RuTi3 (space group #225) was studied in DFT-r2SCAN, where its average DOS within approximately ±0.2 eV of the Fermi level equals 0.689 states/eV per atom, its Fermi-surface average of v_F equals 4.242 10⁵ m/s, its electron spin polarization in an energy window around E_F equals 0.66 % and its largest local spin magnetic moment μ_spin equals 1.369 μ_B.
Within DFT-PBEsol, Bi2HgSn2(100) (space group #2) (8.8-Å-thick slab) (remark: doubtful) is found to have an average DOS within approximately ±0.2 eV of the Fermi level of 0.458 states/eV per atom.
The (11-20) surface of MgZnGa (space group P-6m2) (6.5 Å film) was studied in PBEsol+D3(BJ), where its average DOS within approximately ±0.2 eV of the Fermi level equals 0.400 states/eV per atom.
Within GAM, ScCoTiSi2 (space group C2/m) is found to have an average DOS within approximately ±0.2 eV of the Fermi level of 0.639 states/eV per atom.
The (100) surface of NpRu2Si2 (space group I4/mmm) (4.1 Å film) was studied in v2-sregTM, where its average DOS within approximately ±0.2 eV of the Fermi level equals 1.161 states/eV per atom, its electron spin polarization in an energy window around E_F equals 42.79 % and its largest local spin magnetic moment μ_spin equals 3.616 μ_B.
Mo2VC2(11-20) (space group #166) (10.3-Å-thick slab) was studied in DFT (LDA), where its average DOS within approximately ±0.2 eV of the Fermi level equals 0.713 states/eV per atom.
Within DFT-PBEsol, Cu2CaSi (space group #194) is found to have an average DOS within approximately ±0.2 eV of the Fermi level of 0.381 states/eV per atom, a Voigt–Reuss–Hill shear modulus of 43.09 GPa, a polycrystalline Young's modulus (Hill) of 108.2 GPa, a single-crystal elastic constant C11 of 199.9 GPa, a single-crystal elastic constant C12 of 63.16 GPa and a single-crystal elastic constant C13 of 19.99 GPa.
The (100) surface of SrZn2InGa (space group I4mm) (8.8 Å film) was studied in DFT-r2SCAN, where its average DOS within approximately ±0.2 eV of the Fermi level equals 0.435 states/eV per atom.
Within DFT-HSE06, LiRuO3 (space group R-3c) is found to have an average DOS within approximately ±0.2 eV of the Fermi level of 0.285 states/eV per atom.
Within optB88-vdW, Mo6W (space group #139) is found to have an average DOS within approximately ±0.2 eV of the Fermi level of 0.627 states/eV per atom.
PtY3Mg3Si2(10-10) (space group #189) (18.6-Å-thick slab) was studied in DFT (LDA), where its average DOS within approximately ±0.2 eV of the Fermi level equals 0.451 states/eV per atom.
SnIrY(001) (space group #62) (11.9-Å-thick slab) was studied in HSE12s, where its average DOS within approximately ±0.2 eV of the Fermi level equals 0.536 states/eV per atom.
NiCoFe2(11-20) (space group #160) (4.9-Å-thick slab) was studied in DFT-PBEsol (remark: doubtful: the cells may differ in a second way, such as a distortion that only some of them made, so their differences needn't come from the stated change), where its average DOS within approximately ±0.2 eV of the Fermi level equals 1.138 states/eV per atom and its electron spin polarization in an energy window around E_F equals -70.25 %.
The (110) surface of CoNiCu (space group P4mm) (6.9 Å film) was studied in optB88-vdW, where its average DOS within approximately ±0.2 eV of the Fermi level equals 1.307 states/eV per atom, its electron spin polarization in an energy window around E_F equals -71.81 % and its largest local spin magnetic moment μ_spin equals 1.829 μ_B.
In4AuSb (space group #166) was studied in HSE12s, where its average DOS within approximately ±0.2 eV of the Fermi level equals 0.358 states/eV per atom.
A (111) surface slab of Rh3Ir (thickness ≈ 11 Å, Pt substituted for the outermost Ir) was studied in DFT-HSE06, where its average DOS within approximately ±0.2 eV of the Fermi level equals 0.966 states/eV per atom.
Within DFT-r2SCAN, GaCu2La2(100) (space group #71) (6.4-Å-thick slab) is found to have an average DOS within approximately ±0.2 eV of the Fermi level of 0.745 states/eV per atom.
Zn3CoTi4 (space group #123) was studied in DFT-PBEsol, where its average DOS within approximately ±0.2 eV of the Fermi level equals 0.746 states/eV per atom, its Voigt–Reuss–Hill shear modulus equals 31.74 GPa, its polycrystalline Young's modulus (Hill) equals 88.51 GPa, its single-crystal elastic constant C11 equals 178.7 GPa, its single-crystal elastic constant C12 equals 118.9 GPa and its single-crystal elastic constant C13 equals 129.5 GPa.
Within HISS, Ga2Cu3Mg(10-10) (space group #194) (7.2-Å-thick slab) (remark: doubtful) is found to have an average DOS within approximately ±0.2 eV of the Fermi level of 0.328 states/eV per atom.
Within HISS, a 2D form of WTaSe4 (space group #51) (2 ML) is found to have an average DOS within approximately ±0.2 eV of the Fermi level of 0.354 states/eV per atom.
Within r2SCAN+SOC, PtSn4-type Sn4Ir(010) (23.0-Å-thick slab) (remark: doubtful) is found to have an average DOS within approximately ±0.2 eV of the Fermi level of 0.332 states/eV per atom.
Within DFT-r2SCAN, the (110) surface of MnCo4 (space group I4/m) (7.7 Å film) is found to have an average DOS within approximately ±0.2 eV of the Fermi level of 0.751 states/eV per atom, an electron spin polarization in an energy window around E_F of -59.18 % and a largest local spin magnetic moment μ_spin of 3.575 μ_B.
Al2Ga3Y(11-20) (space group #164) (4.5-Å-thick slab) was studied in vdW-DF-C09 (remark: doubtful), where its average DOS within approximately ±0.2 eV of the Fermi level equals 0.641 states/eV per atom.
V3C(010) (space group #62) (9.8-Å-thick slab) was studied in r2SCAN+rVV10, where its average DOS within approximately ±0.2 eV of the Fermi level equals 0.901 states/eV per atom.